r2SCAN+rVV10 predicts that C6H5NH2 adsorbed on bare Ru(0001) (molecular adsorbate, areal density 0.99 nm⁻²) has a net Bader charge on the adsorbate of -0.29 e and a work function change on adsorption of -1.56 eV. rev-vdW-DF2 gives Mo(CO)2(NO) on the (321) surface of molybdenum (remark: some starts fell apart, so it may be short-lived) a net Bader charge on the adsorbate of -3.39 e, a work function change on adsorption (one adsorbate per 1.11 nm²) of 0.25 eV and a highest harmonic wavenumber of the adsorbate of 993 cm-1.